Simulation summary

compound & space group & system & method & V/N [Å³/atom] \\
\hline
SnSi$_7$C$_8$ & R3m & +1% (0001) biaxial strain & DFT (PBE) & 11.4 \\
Ti$_5$SiN$_8$ & I-4 & - & GFN1-xTB (tight binding) & 10.6 \\